Simulation summary

With ωB97M-V/SMD//B3LYP-D4 with no outer waters, we obtain for [Cu(C₂H₂N₃)₂]− in water (linear, singlet, ligand bound by 2 ring N; ligand, in any protonation state: 1,2,4-triazole) a HOMO energy of -8.853 eV, a LUMO energy (may be a diffuse state) of 1.083 eV, a continuum solvation energy of -218.6 kJ/mol and a dipole moment (about the center of mass) of 2.82 D.
Calculations on aqueous [Co(C2H7NO)2(H2O)2]²⁺ (octahedral, quartet, ligand bound by 2 alcohol OH and 2 amine N, protonated at coordinated alcohol O ×2; ligand, in any protonation state: ethanolamine) with ωB97M-V/SMD//B3LYP-D4 with no outer waters yield a HOMO energy of -9.677 eV, a LUMO energy (may be a diffuse state) of 0.581 eV, a continuum solvation energy of -803.2 kJ/mol and a dipole moment (about the center of mass) of 0.90 D.
Calculations on [Pb(HO₂)₃]− in water (distorted trigonal pyramidal, singlet, ligand bound by 3 O, protonated at O ×3; ligand, in any protonation state: peroxide) with ωB97M-V/SMD//B3LYP-D4 with no outer waters yield a HOMO energy of -8.880 eV, a LUMO energy (may be a diffuse state) of 0.718 eV, a continuum solvation energy of -337.5 kJ/mol and a dipole moment (about the center of mass) of 15.42 D.
Calculations on the neutral complex [Zr(C₂H₂O₃)(OH)₂(H₂O)₃] in water (distorted pentagonal bipyramidal, singlet, ligand bound by 1 alcohol O and 1 carboxyl O; ligand, in any protonation state: glycolate) with ωB97M-V/SMD//B3LYP-D4 with no outer waters yield a HOMO energy of -9.685 eV, a LUMO energy (may be a diffuse state) of 0.579 eV, a continuum solvation energy of -231.7 kJ/mol and a dipole moment of 17.18 D.
Calculations on the [NbOF₄(OH)]²⁻ dianion in the aqueous phase (octahedral, S = 0) with ωB97M-V/SMD//B3LYP-D4 with no outer waters yield a HOMO energy of -10.673 eV, a LUMO energy (may be a diffuse state) of 0.975 eV, a continuum solvation energy of -858.6 kJ/mol and a dipole moment (about the center of mass) of 2.08 D.
Calculations on the neutral complex [Ba(C₆H₄O₂)(H₂O)₈] in water (distorted bicapped square antiprismatic, singlet, ligand bound by 2 phenolic O; ligand, in any protonation state: catecholate) with ωB97M-V/SMD//B3LYP-D4 with no outer waters yield a HOMO energy of -7.173 eV, a LUMO energy (may be a diffuse state) of 0.332 eV, a continuum solvation energy of -206.6 kJ/mol and a dipole moment of 19.16 D.
With ωB97M-V/SMD//B3LYP-D4 with no outer waters, we obtain for the [Cu(OH)₄]²⁻ dianion in the aqueous phase (square planar, doublet) a HOMO energy of -8.172 eV, a LUMO energy (may be a diffuse state) of 0.916 eV, a continuum solvation energy of -952.6 kJ/mol and a dipole moment (about the center of mass) of 0.04 D.
With ωB97M-V/SMD//B3LYP-D4 with no outer waters, we obtain for [MoCl(OH)(H₂O)₄]+ in water (octahedral, S = 3/2) a HOMO energy of -8.239 eV, a LUMO energy (may be a diffuse state) of 0.382 eV, a continuum solvation energy of -461.5 kJ/mol and a dipole moment (about the center of mass) of 20.27 D.
Calculations on the [Ru(C₂H₆O₂)(H₂O)₄]3+ cation in aqueous media (octahedral, doublet, ligand bound by 2 alcohol OH, protonated at coordinated alcohol O ×2; ligand, in any protonation state: ethylene glycol) with ωB97M-V/SMD//B3LYP-D4 with no outer waters yield a HOMO energy of -10.657 eV, a LUMO energy (may be a diffuse state) of -1.846 eV, a continuum solvation energy of -1920.0 kJ/mol and a dipole moment (about the center of mass) of 7.62 D.
With ωB97M-V/SMD//B3LYP-D4 with no outer waters, we obtain for the neutral complex [Fe(C₄H₄O₆)(H₂O)₃] in water (octahedral, quintet, ligand bound by 1 alcohol OH and 2 carboxyl O, protonated at alcohol O and coordinated alcohol O; ligand, in any protonation state: L-tartrate) a HOMO energy of -8.512 eV, a LUMO energy (may be a diffuse state) of 0.556 eV, a continuum solvation energy of -279.0 kJ/mol and a dipole moment of 23.54 D.